{"compound": "Ag1 Hg2 I6 Pa1", "space_group": "P-3m1, #164", "method": "r²SCAN+rVV10", "field gradient Vzz (Ag) [×10²¹ V/m²]": 1.55, "field gradient's asymmetry (Ag)": 0.00, "field gradient Vzz (Pa) [×10²¹ V/m²]": -0.73, "field gradient's asymmetry (Pa)": 0.00, "field gradient Vzz (I) [×10²¹ V/m²]": -15.7, "field gradient's asymmetry (I)": 0.77}
{"compound": "Cu2 Sn1", "space_group": "Fd-3m, #227", "method": "r2SCAN", "field gradient Vzz (Cu) [×10²¹ V/m²]": -6.03, "field gradient's asymmetry (Cu)": 0.00, "quadrupole coupling size (Cu) [MHz]": 32.1, "highest NQR line (Cu) [MHz]": 16.0, "field gradient Vzz (Sn) [×10²¹ V/m²]": 0.00}
{"compound": "Sr3Ag2Au9", "space_group": "Immm", "method": "r2SCAN", "field gradient Vzz (Ag) [×10²¹ V/m²]": 4.95, "field gradient's asymmetry (Ag)": 0.93}
{"compound": "BaSrCu2Se2F2", "space_group": "P4mm", "method": "r2SCAN", "field gradient Vzz (Ba) [×10²¹ V/m²]": -2.87, "field gradient's asymmetry (Ba)": 0.00, "quadrupole coupling size (Ba) [MHz]": 16.4, "highest NQR line (Ba) [MHz]": 8.20, "field gradient Vzz (Sr) [×10²¹ V/m²]": 2.00, "field gradient's asymmetry (Sr)": 0.00}